amorphous In-Ga-Zn-O (In:Ga:Zn = 2:1:3), O atom (bonded to 3 In and 1 Zn; 2.76 Å from the defect) at an O vacancy (charge 0; the missing O was bonded to 2 In and 1 Zn; nearest metals Zn at 1.7 Å, In at 1.9 Å, In at 2.1 Å, In at 3.3 Å and Zn at 3.5 Å)
functional: r2SCAN
remark: not checked against measurements; a learned potential made the glass; it may ionize in a larger cell; with the core hole its sign may differ
ΔEB(O 1s, initial state) with respect to the pristine-film O average: 0.00 eV
O 1s binding energy shift without final-state effects, relative to the same atom in the absence of the defect: 0.19 eV

interstitial H2 in a-InGaZnO4 (cooling rate 3 K/ps), averaged over sites neighbouring voids
functional: DD-PBE0 + transition-state theory with r2SCAN prefactors
remark: a learned potential made the glass; not checked against measurements
log10 of the lowest-barrier hop's rate per second, charge 0, H2 moving to another site, at 100 °C: 0.0
log10 of the lowest-barrier hop's rate per second, charge 0, H2 moving to another site, at 250 °C: 3.5
log10 of the lowest-barrier hop's rate per second, charge 0, H2 moving to another site, at 400 °C: 5.5

free-standing 2H-MoSe2 monolayer with Mn at the Mo site
functional: dielectric-dependent range-separated hybrid r2SCAN
lowest-energy charge state for a mid-gap Fermi level: 0.00 e
stable charge state, max.: 1 e
lowest stable charge state: -1 e

the gas-phase dissociative ionization e⁻ + SiF3(StBu) → SiF2(StBu) + F⁺ + 2 e⁻
functional: B2GP-PLYP-D3(BJ)//ωB97X-D3(BJ)
remark: not checked against measurements
thermochemical reaction threshold ΔE(0 K): 24.17 eV

clean (110) surface of tungsten, reaction HfCp(OMe)3 → C8H13HfO3* + H* (by C-H scission; HfCp(OMe)3 = (cyclopentadienyl)trimethoxohafnium) at a full inhibitor layer of bis(dimethylamino)dimethylsilane (bound by SiMe2(NMe2)2 → SiC4H12N* + C2H6N*; 1.3 per nm²), less one molecule per cell,, surface cell area 1.48 nm², p = 10 Pa
functional: transition-state theory on optB88-vdW//r2SCAN+rVV10
remark: not checked against measurements; with estimated vibrations
log10 of the net rate per site in s⁻¹ at 150 °C, ignoring competing reactions: 4.1
log10 of the net rate per site in s⁻¹ at 250 °C, ignoring competing reactions: 4.1
log10 of the net rate per site in s⁻¹ at 350 °C, ignoring competing reactions: 4.1

gaseous B(SiH3), name: (silyl)boron
functional: ωB97M-V without VV10//ωB97X-D3(BJ)
remark: a structure keeps a stray imaginary mode
dipole moment: 1.49 D

OH-terminated amorphous TiO2 (4.1 OH nm⁻²), reaction C6H6N* + H2 → aniline + H* at a full inhibitor layer of aniline (bound by aniline + OH* → C6H6N* + H2O; 2.7 per nm²), surface cell area 1.46 nm², p = 10 Pa
functional: transition-state theory on rev-vdW-DF2//r2SCAN+rVV10
remark: r2SCAN+rVV10 missed its lab check on layers' densities and losses; one patch of a glass that a learned potential made
Arrhenius Ea of the reaction from the adsorbed state at 250 °C: 1.14 eV
base-10 logarithm of the unimolecular rate constant from the adsorbed state in s⁻¹ at 250 °C: -0.5
log10 of the rate constant of the reverse reaction in s⁻¹ at 250 °C: 7.5
Ea for desorption of the gaseous product (Arrhenius, 250 °C): 0.93 eV
log10 of the first-order rate constant for desorption of the gaseous product in s⁻¹ at 250 °C: 9.0
lg of the reactive collision probability at the surface at 250 °C: -13.3

δ-ZnCl2(100) surface, reaction Zn* + en(g) → Zn(en)* (en = ethylenediamine) at a top Zn atom (originally bonded to 4 Cl), cell area 1.82 nm²
functional: r2SCAN+rVV10
remark: not checked against measurements
reaction energy of the ligand uptake step: -1.43 eV

amorphous Al2O3 between Mo(110) electrodes, mean line of the regular O atoms 3 to 5.5 Å from the metal in the amorphous Al2O3 in a stack
functional: PBEsol ΔSCF on r2SCAN geometries
remark: one small model of the interface; the stack has a lower, rebuilt form; the oxide's binding energies are probably too high
XPS binding energy of O 1s with respect to the Fermi level, calibrated to a single experimental line: 531.56 eV

the reaction Al(CH3CH(CH2)CH3)3Cl* + Ti(CH3)Cl2* → Al(CH3CH(CH2)CH3)2Cl* + Ti(CH3CH(CH2)CH3)(CH3)Cl2* on Al-terminated Al3Ti(110)
functional: r2SCAN+rVV10//rev-vdW-DF2
remark: this method puts whole depositions too far uphill; may include the slab's own magnetism
ΔE_rxn (species adsorbed separately): -0.61 eV

amorphous HfO2 with 6.7 OH per nm², reaction OH* + ethanedithiol → C2H5S2* + H2O (ethanedithiol = 1,2-ethanedithiol), 1.19 nm² cell
functional: r2SCAN+rVV10
remark: one patch of a glass that a learned potential made
dTS(H–O) of the bond formed in the reaction: 1.26 Å
dTS(Hf–S) of the bond formed in the reaction: 2.77 Å
S–H separation at the saddle point for the bond that breaks: 1.60 Å
lower bound on the imaginary frequency of the transition state: 522 cm^-1
ΔE_ZPE of the transition state with respect to the isolated reactants: -0.02 eV

gaseous PH2(tBu)⁺, doublet, cation of: (tert-butyl)phosphine
functional: ωB97X-D3(BJ)
P–H distance (center to ligand): 1.407 Å
P–C distance (center to ligand): 1.818 Å
∠C–P–H: 113 deg
bond angle ∠(H–P–H): 107 deg

vanadium vacancy on the silicon/vanadium-terminated (11-20) face of C40-type VSi2, unreconstructed, termination with the lowest surface energy
functional: PBEsol
remark: not checked against measurements; a lower form of the defect may exist; may include the magnetism of the slab's underside; uses lower magnetic states in which it wasn't relaxed; this ideal face wouldn't be stable in equilibrium
E_f,eff (300 °C, stoichiometric bulk reference): 0.22 eV

amorphous In-Ga-Zn-O (In:Ga:Zn = 1:3:2), O atom (bonded to 2 Ga and 1 Zn; 2.71 Å from the defect) at an O vacancy holding two H (charge +2; as one H on metal and a hydroxyl; the missing O was bonded to 2 Ga and 1 Zn; nearest metals Ga at 1.7 Å, Zn at 1.9 Å, Ga at 2.5 Å, Ga at 3.1 Å and In at 3.5 Å)
functional: LAK on r2SCAN geometries
remark: such values missed their lab check; a learned potential made the glass
electric quadrupole coupling constant C_Q of the O-17 nucleus: 4.42 MHz

(2×1)-reconstructed Si0.5Ge0.5(100) with each dimer atom capped by a single H, Hf atom (in C4H12HfO4; bonded to 4 O, and to Ge of the surface) of reacted Hf(OMe)4 (inserted into a surface Ge-Si bond), at a coverage of 0.82/nm²
functional: HSE06 ΔSCF on r2SCAN+rVV10 geometries
remark: its lab check passed, but had no case like this; one random arrangement of the alloy; its calibration, in a metal, may not carry over; other products may be lower; less sure for a transition metal in a compound
binding energy Eb of the hafnium 4f7/2 level with respect to the vacuum level of the surface without adsorbates (calibrated to one measured line): 20.76 eV

extra rhodium atom in organosilicate glass (SiCOH) in which every Si bears one methyl group, average of the lowest-energy sites of the cells
functional: PBEsol on r2SCAN geometries
remark: not checked against measurements; the glass is a bond-switching model; this method may prefer other sites
(+2/+1) CTL above the VBM: 0.25 eV
(+1/0) CTL above the VBM: 1.75 eV

the gas-phase reaction Be(NEt2)2 → Be(NHEt)(NEt2) + C2H4
functional: transition-state theory on r2SCAN-D4//PBE0-D3(BJ)
remark: not checked against measurements
log10 of the high-pressure-limit rate constant in s⁻¹ at 200 °C: -17.5
log10 of the high-pressure-limit rate constant in s⁻¹ at 300 °C: -12.0
log10 of the high-pressure-limit rate constant in s⁻¹ at 400 °C: -8.2

borophosphosilicate glass (BPSG) with 3 B and 2 P atoms per 14 Si atoms (Si28B6P4O75 cell), reaction P=O + NH3 → P(NH2)-OH of one molecule with one P=O bond, at one 1.45 Å bond picked as typical, with the attacked P bonded to O at 1.45, O at 1.57, O at 1.57 and O at 1.60 Å, and the double bond's O to 1 P, at the transition state
functional: r2SCAN+rVV10
remark: the glass is a bond-switching model
atoms-in-molecules (AIM) charge on the P undergoing attack: 3.69 e
q_Bader(double-bond O): -1.39 e
atoms-in-molecules (AIM) net charge of the molecule's nitrogen: -1.47 e
Bader effective charge of the H atom that undergoes transfer: 0.57 e

O-site F in amorphous In-Zn mixed oxide ([In]:[Zn] = 1:2), first shell of the O site before the defect is introduced: Zn at 1.88 Å, In at 2.03 and 2.05 Å
functional: HISS
remark: a learned potential made the glass; not checked against measurements; one site in one model
(+1/−1) CTL below the CBM: -0.18 eV

gas-phase reaction NbBr5 + NH3 → NbBr4(NH2) + HBr
functional: ωB97M(2)//PBE0-D3(BJ)
remark: not checked against measurements
reaction enthalpy ΔHr at T = 298 K: 27.1 kJ mol⁻¹

single Ta atom on freestanding 1T-PtSe2 monolayer with one Se vacancy in the top Se layer
functional: HSE06+rVV10 on r2SCAN+rVV10 geometries
remark: the same calculation in r2SCAN+rVV10 missed its lab check; a lower state that displaces an atom of the sheet isn't counted; a site away from the opening is lower
E_bind at the most favourable binding site, free-atom reference, positive when bound: 7.79 eV

gaseous Ni(CO), name: carbonylnickel
functional: ωB97M-V//ωB97X-D3(BJ)
remark: unsure, as CCSD(T) disagrees; the double hybrid and the other functionals disagree
ionization energy (adiabatic): 7.11 eV

gas-phase release of a singly charged oxygen cation from BiOCl⁺ to form BiCl
functional: ωB97M-V//ωB97X-D3(BJ)
remark: not checked against measurements
D(0 K): 7.55 eV

interstitial H near the interface of h-BN on monolayer MoS2, 3.6 Å into the h-BN from interface 2, bonded to 1 N at charge +1, bonded to 2 B at charge -1
functional: TASK
remark: one site in one model; one charge is only metastable; includes a wider rearrangement of the stack; not converged with the cell's size; the same calculation in HSE06 missed its lab check
trap energy above the valence band of 1L MoS2, +1/0 transition: 3.25 eV
trap energy above the valence band of 1L MoS2, +1/-1 transition: 2.38 eV

third transition state in the aqueous cleavage of the Si-N bond of Si(OSiH3)2(NH2)-NHSiH3 (a cluster model of silicon oxynitride) by H3PO4, 3 further explicit waters, etchant at 1 mol/L, associative path; at this point: Si-N breaks
functional: B3LYP-D4/C-PCM
internuclear distance of the scissile Si–N bond to the leaving group: 2.647 Å
abs(ν_imag): 100 cm^-1

Si (Fd-3m), As substituting for Si at the (111) coherent twin boundary, q = 0, with its own carrier (heavy-doping limit), referenced to the same site in the bulk
functional: PBEsol on rescaled r2SCAN geometries (VASP)
remark: not checked against measurements
segregation energy in a hexagonally stacked layer 1.2 Å from the fault centre: -0.019 eV
E_seg (cubic stacking, 2.0 Å from the fault midplane): -0.020 eV

antipolar orthorhombic (Pbca) ZrO2 with Ba on 3.12% of the cation sites and compensating vacancies on 1.56% of the O sites, clamped to the polar phase's (001) plane at -3% biaxial strain, in its own lowest orientation, one quasi-random Zr31BaO63 cell
functional: r2SCAN
remark: not checked against measurements
shortest pseudocubic lattice parameter: 4.922 Å
bpc (apc ≤ bpc ≤ cpc): 5.149 Å
longest edge of the pseudocubic cell: 5.339 Å

Ni + Sn system (two neutral atoms in free space), lowest electronic state identified
functional: scalar-relativistic r2SCAN
energy gap between the two lowest electronic configurations found at 2.2 Å: 0.32 eV

clean W(110) vs. a-Si3N4 bearing 4.3 NH2/nm² and 4.3 NH/nm², initial uptake of dicarbonyl(methylcyclopentadienyl)(nitrosyl)molybdenum with no inhibitor, precursor pressure at the surface 10 Pa
functional: transition-state theory on rev-vdW-DF2//r2SCAN+rVV10 (no better than guessing on published processes)
remark: this method missed its lab check on sticking probabilities; first steps on ideal surfaces, not a film's selectivity; one patch of a glass that a learned potential made; the slab has a lower form; this approach missed its lab check on selectivity; uptake on W(110) may be too high
log10 of the ratio of the uptake rate on W(110) to that on Si3N4 at 150 °C: 12.9
log10 of the ratio of the uptake rate on W(110) to that on Si3N4 at 250 °C: 11.5
log10 of the ratio of the uptake rate on W(110) to that on Si3N4 at 350 °C: 10.5

uncharged 180° domain wall in an NbOI2-type monolayer of NbOBr2, at +4% strain along the metal-oxygen chain axis with the other axis held, started between two pairs of chains, two walls per 2 cells
functional: LDA
remark: not checked against measurements; the wall may be at a saddle, and functionals differ widely
domain wall energy (negative if stripe domains are favored): 0.86 meV/Å
max. polar off-centering between DWs divided by the monodomain value: 0.99

amorphous MgSiO3 with one added Mg atom, total charge +2, sample mean over the set of cells
functional: PBEsol on r2SCAN geometries
remark: not checked against measurements; a learned potential made the glass
Em (10 Å, from lowest-energy site): 2.19 eV

Si(CH3)3(N(C(CH3)(NCH3))(CH3)) surface species on the Co (0001) facet
functional: optB88-vdW//rev-vdW-DF2
remark: the same calculation in rev-vdW-DF2 missed its lab check on binding energies
adsorption free energy in the harmonic approximation at 200 °C and 10 Pa: 0.23 eV
adsorption free energy in the harmonic approximation at 300 °C and 10 Pa: 0.58 eV
adsorption free energy in the harmonic approximation at 400 °C and 10 Pa: 0.92 eV